Formula; Space group; System; Functional; Result
Te2O5; P21; (102) surface, ending in O (out of TeO) over Te (out of TeO), O (out of 3 O), O (out of TeO), Te (out of TeO), 2 O (out of 3 O), O (out of TeO), Te (out of TeO) and 3 O; DFT-r2SCAN; γ_surf 0.8 J/m²
Cu2Pt3Pd(10-11); No. 164; top layer a half-occupied layer of Pt, then PdCu2; DFT-r2SCAN; vacuum work function 5.2 eV
BeZn2O3; No. 44; chlorine-for-oxygen substitution, site 2b at 0 0.5 0.3, in the growth that favours it most; r²SCAN with HSE06 band edges; "charge-state +1 formation energy (E_F at the VB maximum) -1.47 eV; charge-state 0 formation energy (E_F at the VB maximum) 2.05 eV"
Co3ZrB2(10-11); No. 166; top layer Co, then 2 B; DFT-r2SCAN; vacuum work function 4.5 eV